DFT results

tetragonal HfN<sub>4</sub>Sc<sub>4</sub> in I4/m, #87 by r2SCAN => average surface energy of the equilibrium crystal shape 1.505 J/m², relative area of the most exposed facet family in the Wulff construction 63 %, ECS flatness 1.08, elongation of the equilibrium crystal shape 1, ECS sphericity 0.83, 5 nm particle formation energy -1.722 eV per atom
monoclinic Fe<sub>3</sub>Ga<sub>4</sub>V<sub>9</sub> (011) surface in Pm, #6 by r2SCAN => surface energy σ 2.25 J/m²
tetragonal Rh<sub>4</sub>Y<sub>3</sub>Zr in P4/mmm, #123 by r2SCAN => elongation of the equilibrium crystal shape 1.03, ECS flatness 1, relative area of the most exposed facet family in the Wulff construction 38 %, average surface energy of the equilibrium crystal shape 1.44 J/m², 5 nm particle formation energy -0.645 eV per atom, ECS sphericity 0.95
orthorhombic BrSY in Pmmn, #59 by r2SCAN+D4 => volume 29.7 Å3/atom
trigonal LiTe<sub>2</sub>Tm in P-3m1, #164 by r2SCAN+rVV10 => theoretical density 6.47 g/cm³, signed distance to the hull of all other phases (positive above) -45 meV per atom
tetragonal MnTa<sub>8</sub> (101) surface in I4/mmm, #139 by r2SCAN => surface energy σ 2.67 J/m²
monoclinic AlLu<sub>31</sub>O<sub>64</sub> in Cm, #8 by r2SCAN => formation energy -3.16 eV per atom
tetragonal Mo<sub>3</sub>W<sub>2</sub> in I4/mmm, #139 by r2SCAN => G-modulus 141 GPa, elastic modulus 364 GPa